bimolecular surface step RuCl(CO)₃(ad) + Al(CH₃CH(CH₂)CH₃)3Cl(ad) → Ru(CH₃CH(CH₂)CH₃)Cl(CO)₃(ad) + Al(CH₃CH(CH₂)CH₃)2Cl(ad) on the Al/Ru-terminated (110) facet of RuAl / harmonic transition-state theory on RPBE//rev-vdW-DF2 (remark: a ligand is bound by another atom than usual; a much lower path may exist) / log10 of the backward rate constant in site⁻¹ s⁻¹ at 300 °C and unit coverages: -9.0
niobium metal (Nb) [Im-3m], Ir interstitial / r²SCAN (remark: not checked against measurements) / Ir defect formation energy (reference: elemental bulk Ir): 1.70 eV
surface reaction cyclo[CH₂CH₂CH₂CH₂CH₂CH₂CHCH](ads) → cyclo[CH₂CH₂CH₂CHCH₂CH₂CHCH](ads) + H(ads) on Ir(100) / rev-vdW-DF2 (remark: this method missed its lab check) / activation energy from the adsorbed reactant: 0.62 eV / transition-state energy relative to the gas-phase reactant: -1.43 eV
amorphous indium gallium zinc oxide with an atomic ratio of In:Ga:Zn = 1:2:1, H atom (neighbours In at 1.78 Å (which has 4 O), Zn at 1.94 Å (4 O), Ga at 2.11 Å (5 O); nearest O at 2.36 and 2.41 Å) at an O vacancy with one H 3.9 Å away (charge -1; as H on metal; the missing O was bonded to 1 In and 2 Ga; the metals nearest to the vacant site are In at 1.4 Å, Ga at 1.7 Å, Zn at 2.2 Å, Ga at 2.8 Å and Zn at 3.6 Å) / LAK on r²SCAN geometries (remark: such values missed their lab check, which had only other elements; a learned potential made the glass; metals trap two of the electrons, and in HSE06 such forms are almost never as stable as charge +1; the sign means little, as η is near 1) / ²H quadrupole coupling constant C_Q: 0.046 MHz / η (EFG): 0.90
AlN(0001) with H₂O adsorbed on a quarter of the first-layer Al atoms and OH on all the others, C atom (in C8H26HfN4; bonded to 3 H and N; one of 8 alike) of reacted Hf(NMe2)4 (turned into C8H26HfN4 (with H2 from the slab, on O)), areal coverage of 1.00 per square nanometer / HSE06 ΔSCF on r²SCAN+rVV10 geometries (remark: not checked against measurements; the slab has an unscreened polarization field; the surface is metastable, as it has a lower form; other products may be lower) / C 1s binding-energy shift relative to gas-phase Hf(NMe2)4 (C bonded to 3 H and N), averaged over 8 atoms of this kind: 0.70 eV
amorphous indium zinc oxide with an atomic In:Zn ratio of 5:1, In atom (with a share of the trapped electrons; neighbours O at 2.04, 2.09 and 2.11 Å; nearest metal In at 2.88 Å; 1.65 Å from the defect) at an O vacancy (charge 0; the missing O was bonded to 3 In; nearest metals In at 1.6 Å, In at 1.7 Å, In at 2.0 Å and In at 3.8 Å) / r²SCAN (remark: not checked against measurements; a learned potential made the glass; with the core hole its sign may differ) / initial-state indium 1s core-electron binding energy minus its mean value in the film without defects: 0.47 eV / initial-state chemical shift of the In 1s XPS binding energy from the same atom's defect-free value: 0.80 eV
interstitially incorporated Au in amorphous La₂O₃, q = +1, EF = Eg/2 above the VBM, average of the lowest-energy sites of all cells / HSE06 on r²SCAN geometries (remark: not checked against measurements; a learned potential made the glass; the glass settled further in some cells) / solution energy (atomic Au reference): -2.08 eV
tetragonal (P42/nmc) HfO2 with Sr on 6.25% of the cation sites and Nb on 12.5% of the cation sites, stress-free, one quasi-random Hf26Nb4Sr2O64 cell / LDA (remark: not checked against measurements; the tetragonal cell is distorted, and is tetragonal only on average) / calculated band-gap energy (counting any defect levels): 3.18 eV
fluorine–oxygen-vacancy complex in the vicinity of the Si(001)–HfO₂ interface, 1.1 Å into amorphous HfO₂ from interface 1, the upper Si(001) face against HfO₂ / HSE (remark: one site in one model; not checked against measurements) / F binding energy (positive if bound) relative to interstitial F 6.0 Å into amorphous HfO₂, Fermi level at the VBM of Si: 2.55 eV / binding energy of F referenced to interstitial F (6.0 Å into the amorphous HfO₂), Fermi energy at mid-gap of Si, positive = bound: 1.42 eV
germanium (100)-(2×1) surface with one OH group and one hydrogen atom per dimer and the groups lined up on one side of the row, band of the C-C stretch of CH3 bonded to C (mixed with the rock of CH3 bonded to C; the 3rd highest in wavenumber of 3 such; one mode per cell) at the reacting site after the step O-H* + Hf(NEtMe)4 → O-Hf(NEtMe)3* + HNEtMe, 1.3 nm² supercell / GGA-PBEsol (remark: the product may have lower forms) / d_avg of the bonds involved in the stretching mode: 1.517 angstrom
TS2 of the aqueous SiF₃-N(CH₃)₂ + H2O reaction (Si–N cleavage, cluster model of SiCN), 3 further explicit waters, in pure water, associative path; at this point: H transfer / ωB97M-V/SMD//B3LYP-D4 (remark: a structure keeps a stray imaginary mode) / bond order (Wiberg) of the Si–N linkage to the departing fragment: 0.69 / IAO atomic charge at the Si centre: 1.96 e / IAO charge on the leaving N: -0.70 e
initially clean Si(111)-(2×2) adatom–rest-atom surface after adsorption of 11.7 Cl atoms per nm², reaction HCl(g) → Cl(surface) + 1/2 H2(g), surface unit cell of 1.53 nm² / r²SCAN+rVV10 (remark: this method missed its lab check on metals; a rebuilt layer, which a real surface needn't reach) / mean energy of reaction for building up this coverage from zero: -1.42 eV
cubic lanthana [Ia-3], substitutional S impurity at the O site / r²SCAN / N_unpaired (q = +6): 0.0 / N_unpaired (q = +2): 0.0 / N_unpaired (q = 0): 0.0 / N_unpaired (q = -1): 1 / μ_S in the PAW sphere at defect charge state q = -1: 0.00 μB
adsorbed SiCl₂CH₃ on Si-terminated Mo₅Si₃(110) / r²SCAN+rVV10//rev-vdW-DF2 (remark: the same calculation in rev-vdW-DF2 missed its lab check) / formation energy relative to CH₄(g), SiH₄(g), HCl(g) and H₂(g): -2.58 eV
AlH(CH₃)/IrAl(110) adsorption system (Al/Ir-terminated, 7.8 CH₃/nm² preadsorbed), 1.02 nm² surface supercell / rev-vdW-DF2 (remark: the surface itself rearranges; the layer rearranges into a higher form than its reference, and a lower one may exist) / sum of net atomic Bader charges over the adsorbate: 1.03 e / change in surface work function after adsorption: -0.17 eV / maximum harmonic vibrational wavenumber of the adsorbate: 3012 cm-1
adlayer of CH₃CH(CH₂)CH₃ on the Al termination of Ni₂Al₃(10-11), 1.21 nm² surface supercell / RPBE//rev-vdW-DF2 (remark: not checked against measurements; a forced packing, past saturation) / average formation energy per adsorbed species at 5.8 per square nanometre, relative to CH₄ and H₂ in the gas phase: 4.17 eV / average formation energy per adsorbed species at 6.6 per square nanometre, relative to CH₄ and H₂ in the gas phase: 4.92 eV / average formation energy per adsorbed species at 8.3 per square nanometre, relative to CH₄ and H₂ in the gas phase: 7.08 eV